Computed values

Crystal, Space group, Case, Method, Remark, Result
AlCu2Sr, #12, -, r²SCAN, "doubtful: the k-mesh, or the interpolation on it, may be too coarse", average DOS within approximately ±0.4 eV of the Fermi level 0.502 states/eV per atom
Al7As4GaN4, #160, keeping the GaAl7N4P4 lattice, HSE, -, average DOS within approximately ±0.4 eV of the Fermi level 0.070 states/eV per atom
inverse perovskite InNSc3, -, -, TM, -, average DOS within approximately ±0.4 eV of the Fermi level 0.472 states/eV per atom
AlCoGe, #129, -, HSE, -, average DOS within approximately ±0.4 eV of the Fermi level 0.252 states/eV per atom; spin polarisation in the vicinity of the Fermi level 2.96 %; largest local magnetic moment (spin contribution) 0.868 Bohr magnetons
NiSn2, Fm-3m, -, r²SCAN, "doubtful: the k-mesh, or the interpolation on it, may be too coarse", average DOS within approximately ±0.4 eV of the Fermi level 0.425 states/eV per atom
Mo6Ta2TiZr, #38, -, HISS, -, average DOS within approximately ±0.4 eV of the Fermi level 0.665 states/eV per atom
CuIrRhW, #22, -, LDA, -, average DOS within approximately ±0.4 eV of the Fermi level 0.489 states/eV per atom
Ti6AgAu, Pm-3, -, r²SCAN, -, average DOS within approximately ±0.4 eV of the Fermi level 1.078 states/eV per atom; max. Γ phonon freq. (computed cell) 307.6 cm⁻¹; Ti3Au–Ti3Ag mixing energy (Pm-3n endmembers as reference) 1.635 meV per atom